DFT results

Formula & Space group & Case & Theory & Remark & Magnetic moment per atom [μ_B/atom] & experiment \\
\hline
VNbC2 & P-6m2 & - & DFT (PBE) & - & 0.17 & - \\
CuCr2S2Te2 & Cm & - & DFT-LDA & - & 0.72 & - \\
hexagonal BaSrMn$_2$O$_6$ (barium strontium manganese oxide) & #187 & ferromagnetic & DFT (PBEsol) & - & 0.60 & - \\
orthorhombic MnFeNi$_2$ intermetallic & #65 & +1.2% isotropic strain within the (100) plane & DFT (PBEsol) & - & 0.00 & - \\
orthorhombic TiVO$_4$ (titanium vanadium oxide) & #65 & +3% biaxial strain in (001), no Poisson relaxation & DFT (PBE) & - & 0.17 & - \\
orthorhombic RuFe intermetallic & #65 & - & DFT (PBE) & - & 1.65 & - \\
MnNiP & P-62m & +0.8% biaxial strain in the (10-10) plane & DFT (PBEsol) & - & 0.75 & - \\
cubic RuCoCuAl intermetallic & #216 & - & r2SCAN meta-GGA & - & 0.51 & - \\
CuCl$_2$ (copper chloride) & - & two-dimensional crystal, biaxially strained in plane by +0.5% & HSEsol & - & 0.33 & - \\
hexagonal CoCu intermetallic & #187 & - & DFT (PBEsol) & - & 0.79 & - \\
cubic MnAg$_2$Sn intermetallic & #225 & cell parameters taken from MnRh$_2$Sn & DFT (PBEsol) & - & 0.95 & - \\
trigonal Mn$_2$TeSe & #156 & ferromagnetic & DFT (PBEsol) & - & 2.44 & - \\
FeI$_2$ (iron iodide) & - & two-dimensional crystal, uniaxially strained by +1% along a shortest lattice vector & DFT (PBEsol) & - & 1.33 & - \\
trigonal Zn$_2$NiO$_3$ (zinc nickel oxide) & #164 & -3% isotropic strain within the (0001) plane & HSE06 hybrid DFT & - & 0.00 & - \\
MnCuB8 & C2/m & - & DFT (PBE) & - & 0.05 & - \\
orthorhombic FeCoMnNi intermetallic & #47 & cell parameters taken from FeCoPtNi & DFT (PBEsol) & doubtful & 1.97 & unstrained FeCoMnNi (fcc, Fm-3m): saturation moment per atom = 0.19 μB (as-cast, not at 0 K) \\
monoclinic FeCaSi$_2$O$_6$ & #15 & ε_[001] = -0.75%, uniaxial & r2SCAN meta-GGA & - & 0.40 & - \\
trigonal MnCd$_3$As$_2$I$_2$ & #156 & - & DFT (PBE) & - & 0.62 & - \\
orthorhombic Fe$_2$CoPt intermetallic & #47 & - & r2SCAN meta-GGA & - & 2.01 & - \\
orthorhombic FeCo$_3$ intermetallic & #25 & -3% isotropic strain within the (010) plane & DFT (PBE) & - & 1.82 & - \\
orthorhombic TiRu$_2$NbO$_8$ (titanium ruthenium niobium oxide) & #65 & - & DFT-LDA & - & 0.12 & - \\
hexagonal CrPI & #187 & - & DFT-LDA & - & 0.80 & - \\
orthorhombic Ti$_4$CrN$_5$ (titanium chromium nitride) & #71 & - & DFT (PBEsol) & - & 0.20 & - \\
monoclinic Cs$_4$SbFeO$_5$ & #8 & - & r2SCAN meta-GGA & - & 0.46 & - \\
orthorhombic EuY$_2$Pt$_3$Ge$_3$ (europium yttrium platinum germanide) & #44 & - & PBE+U & - & 0.78 & - \\
cubic K2ReBr6 & Fm-3m & - & optB86b-vdW & not the ground state & 0.33 & - \\
trigonal Mn$_3$Co$_6$Ga$_2$Sb (manganese cobalt gallium antimonide) & #164 & - & DFT (PBEsol) & - & 1.18 & - \\
cubic Cs$_3$HoBr$_6$ (cesium holmium bromide) & #225 & under 1.5 GPa pressure & DFT (PBEsol) & - & 0.40 & - \\
Fe2PtNi & P2/m & +3% uniaxial strain along [010] & r2SCAN meta-GGA & - & 1.78 & - \\
SnFe3Ge2 & P-6m2 & spins alternating (0001) planes & DFT (PBE) & - & 0.00 & - \\
orthorhombic Mn$_5$FeSn$_2$ intermetallic & #38 & +2.4% isotropic strain within the (010) plane & rev-vdW-DF2 & - & 1.34 & - \\
monoclinic Mn$_2$BiSbO$_6$ & #8 & - & SCAN & - & 0.80 & - \\